First-principles data

compound, space group, case, functional, remark, net magnetic moment [μB per atom]
rhombohedral TiV₂MoO₆, No. 146, +2.4% biaxial strain in the (11-20) plane, MS-B86bl, doubtful, 0.20
rhombohedral Er₂BiTe, No. 166, -, HSE, -, 1.51
tetragonal Au₂MnGeS₄, No. 82, -, LDA, -, 0.00
rhombohedral Zr₂VRe, No. 166, -, HSEsol, -, 0.00
trigonal BaRuAsO₆, No. 149, -, BLYP, not the ground state, 0.29
EuSi2, P6/mmm, -, GGA-PBEsol, not the ground state, 2.27
rhombohedral Zr₂VFe₃, No. 166, at 4 GPa, r²SCAN+rVV10, doubtful, 0.62
tetragonal Mn₄Al₃Ge, No. 123, -, AM05, -, 0.78